crystal & symmetry & system & functional & remark & result \\
\hline
a-InGaZnO (In:Ga:Zn = 1:3:6) & - & O atom (bonded to 2 Ga and 1 Zn; 1.85 Å from the defect) at interstitial H (charge +1; as a hydroxyl; nearest metals Zn at 2.4 Å, Zn at 2.4 Å, Zn at 2.5 Å, In at 2.8 Å and Ga at 2.8 Å) & HSE06 on r2SCAN geometries & such values missed their lab check; a learned potential made the glass; includes a lasting rearrangement of the glass & C_Q(¹⁷O) 3.91 MHz \\
ZnO:Be (8.33 cat%), layered hexagonal structure with the layers fixed flat & - & film constrained in plane to the (0001) net of the wurtzite phase, equibiaxial strain +3%, alloy modeled by one Zn₄₄Be₄O₄₈ SQS & r2SCAN+rVV10 & not checked against measurements & unit-cell edge length a 3.274 Å; unit-cell edge c 4.656 Å \\
silicon carbodiimide nitride (Si₂CN₄) & Aea2 & Ag substituting for C & r2SCAN meta-GGA & the spin is unsure & unpaired-spin count for q = +1 2; unpaired-spin count for q = -1 2; unpaired-spin count for q = -2 1; unpaired-spin count for q = -3 0.0; on-site magnetic moment of Ag in the +1 charge state, integrated over the PAW sphere 0.20 μ_B; on-site magnetic moment of Ag in the -1 charge state, integrated over the PAW sphere 0.25 μ_B \\
amorphous Ga-Zn oxide (Ga:Zn = 1:5) & - & O atom (neighbours Ga at 1.83 Å (which has 4 O), Zn at 1.96 Å (4 O), Zn at 1.99 Å (4 O), Zn at 2.44 Å (5 O)), defect-free, quenched sample 7, 1 eV broadening, energy scale calibrated to ZnO's measured peak & LAK with a full core hole on r2SCAN geometries & such values missed their lab check; a learned potential made the glass & O K-edge onset energy (σ = 0.25 Mb) 531.91 eV; centroid energy of the O K-edge absorption spectrum between 528 and 548 eV 538.54 eV; X-ray absorption peak energy E_p (O K edge, 1st of 3 peaks) 534.5 eV; absorption peak position E_peak at the O K edge (peak 2 of 3) 538.7 eV; E_peak (O K-edge absorption, peak 3 of 3) 541.5 eV \\